Simulation summary

With r2SCAN+rVV10, we obtain for LiBCl4 (space group I-4) a formation energy of -1.46 eV atom⁻¹. With r2SCAN+rVV10, we obtain for Ba₃Mn₂Cd₄Sb₆ (space group P-3m1, trigonal) an electron effective mass for density of states calculations of 0.40 m₀, an effective electron mass mn* in the direction of lowest mass of 0.09 m₀, an energy separation to the next conduction band at the CBM of 0.02 eV, a density of states effective mass of holes mdh of 0.77 m₀, a hole effective mass in the lightest direction of 0.29 m₀ and a hole effective mass in the heaviest direction of 4.24 m₀. With a calculation of effective masses (r2SCAN on HSE06+D3's structure, without spin-orbit coupling), we obtain for NaSrSb (space group Pnma, orthorhombic) a hole effective mass in the lightest direction of 0.34 m₀, a hole effective mass in the heaviest direction of 1.08 m₀, an energy separation to the next band at the valence band maximum of 0.05 eV, a minimum interband spacing to the next-higher band over near-edge electron states of 0.00 eV, a closest approach in energy of the top valence band to the next lower band around the VBM of 0.00 eV and a larger of mean me* and mean mh* at the r²SCAN level of 0.56 m₀. With r2SCAN+rVV10, we obtain for LiSr2AgAs2 (space group P-6m2) a cell volume per atom of 24.0 Å^3/atom. With r2SCAN+rVV10, we obtain for NaTi₂N₃ (space group Cmc2₁, orthorhombic) a cell volume per atom of 13.3 Å^3/atom. Calculations on CuC₄N₃ (space group Cc, monoclinic) with an optimally tuned hybrid (PBE-based) yield a tuned percentage of short-range HF exchange of 26.5 % and a mean-square spread of the Wannier orbital chosen for optimal tuning of 1.83 Å². With PBEsol with the coupling to phonons, we obtain for Sc3Mg5 (space group Im-3m) an electronic heat capacity coefficient γel of 22.05 mJ/(mol K²). Calculations on Na₂BaSbH (space group P4/mmm, tetragonal) with r2SCAN yield an ion-clamped dielectric constant (r²SCAN) of 8.03. With r2SCAN, we obtain for LiAl₄B₃ (space group P-3m1, trigonal) a density ρ of 2.51 g/cm^3, a crystal binding energy relative to isolated atoms of 4.35 eV atom⁻¹ and a total density of states (TDOS) at EF of 0.266 per eV per atom. With r2SCAN, we obtain for TlP₂ON₃ (space group Ima2, orthorhombic) a density ρ of 5.69 g/cm^3, an energy relative to competing phases of 16 meV per atom and a crystal binding energy relative to isolated atoms of 4.53 eV atom⁻¹. With r2SCAN, we obtain for defect stannite zinc gallium selenide a cell volume per atom of 24.0 Å^3/atom. With r2SCAN, we obtain for In₂AlF₉ (space group P321, trigonal) a density ρ of 3.85 g/cm^3, an energy relative to competing phases of 26 meV per atom and a crystal binding energy relative to isolated atoms of 4.49 eV atom⁻¹. Calculations on V₆OsGe (space group Pm-3, cubic) with r2SCAN yield a formation energy of -0.37 eV atom⁻¹. With r2SCAN, from the optical spectrum, we obtain for Ba₄Ti₅P₂O₉ (space group P4/mmm, tetragonal) a free-carrier plasma energy of 2.25 eV. Calculations on ThTiBr8 (space group Cm) with r2SCAN+rVV10 yield an energy relative to competing phases of 90 meV per atom. Calculations on Mg6RhAl2 (space group P-62m) with r2SCAN yield a width of the photon-energy interval showing hyperbolic behaviour of 0.00 eV, a CIELAB chroma of 2, a CIELAB lightness of 87, an a* (redness/greenness) of 2, a CIELAB yellow-blue coordinate b* of -2 and a minimum ħω_p over polarizations of 4.79 eV. Calculations on Cd₂ScAsO₆ (space group R-3, rhombohedral) with HSE06 yield a calculated lowest direct bandgap of 3.82 eV, a density ρ of 6.63 g/cm^3 and an energy relative to competing phases of 80 meV per atom. With r2SCAN+rVV10, harmonic, we obtain for WC-type zirconium monotelluride (element: Te) a lowest optical phonon frequency ω_opt(Γ) in r2SCAN (< 0 if imaginary) of 203 cm^-1, a maximum Γ-point phonon frequency ω_max (r²SCAN, no non-analytic term correction) of 207 cm^-1, an ω_min at cell-doubling q-points (r2SCAN, negative if imaginary) of 79 cm^-1, a r2SCAN most negative phonon frequency (0 if no imaginary modes) of 0 cm^-1, a max. phonon freq. (r2SCAN) of 221 cm^-1 and a mean phonon wavenumber at the r²SCAN level of 155 cm^-1. With HSE06, we obtain for NaOsAlH6 (space group P312) a calculated Eg of 3.51 eV. Calculations on BiTe₂Br₄ (space group P-1, triclinic) with HSE06 yield a calculated lowest direct bandgap of 1.42 eV. Calculations on LiZn₄N₃ (space group P3m1, trigonal) with r2SCAN yield a cell volume per atom of 11.5 Å^3/atom. Calculations on Cs₂KInCl₆ (space group C2/m, monoclinic) with HSE06 yield a calculated lowest direct bandgap of 5.10 eV. Calculations on antiperovskite Mg₃AsN with r2SCAN yield a cell volume per atom of 14.9 Å^3/atom. Calculations on KCu₈Se₈ (space group Cmmm, orthorhombic) (wavelength: 633, thickness: 10) with r2SCAN yield an a* (redness/greenness) of 25, a CIELAB yellow-blue coordinate b* of -19, a CIELAB chroma of 32, a planar-surface αs of 51 %, a daylight transmittance at a film thickness of 10 nm of 85 % and a width of the photon-energy interval showing hyperbolic behaviour of 0.21 eV. Calculations on CaPd5 (space group P6/mmm) with r2SCAN+rVV10 yield a net spin moment of 0.00 Bohr magnetons per atom. Calculations on Rh2NbSn (space group I4/mmm) with r2SCAN (remark: the magnetic order is undecided) yield a largest site-resolved magnetic moment of 0.20 μ_B, a magnetization of 0.10 T, a magnitude of the spin polarization at the Fermi level of 21 % and a ferromagnetic stabilization energy relative to the lowest competing magnetic order of 1 meV per magnetic atom. With r2SCAN, we obtain for chromium selenide bromide (CrSeBr) (space group Pmmn, orthorhombic) (remark: the magnetic order is undecided) a net spin moment of 1.00 Bohr magnetons per atom. With r2SCAN, we obtain for NbWB₂ (space group Amm2, orthorhombic) a density ρ of 11.44 g/cm^3, an energy relative to competing phases of -12 meV per atom, a crystal binding energy relative to isolated atoms of 7.31 eV atom⁻¹ and a total density of states (TDOS) at EF of 0.37 per eV per atom. Calculations on GaZrS3 (space group P3m1) (temperature: 300, mass of: Ga, mass: 45.6) with Boltzmann equation in r2SCAN+rVV10, with Ga's mass set to 45.6 yield a coherence fraction κC/(κP + κC) at 300 K from r2SCAN BTE calculations with one element's mass modified of 1 %, a r2SCAN BTE 4ph share of heat-carrying phonon scattering at T = 300 K with mass substitution on one element of 9 % and a Λ50 at 300 K (phonon BTE, r2SCAN, mass of one element changed) of 68.7 nm. Calculations on Li₂Mg₂HfSe₅ (space group C2/m, monoclinic) with HSE06 yield a calculated lowest direct bandgap of 2.58 eV. With r2SCAN, we obtain for CsHBr₂ (space group P4/mmm, tetragonal) a formation energy of -1.16 eV atom⁻¹. Calculations on SrAl2Te4 (space group I422) with r2SCAN+rVV10 yield a density ρ of 4.69 g/cm^3 and a crystal binding energy relative to isolated atoms of 3.76 eV atom⁻¹.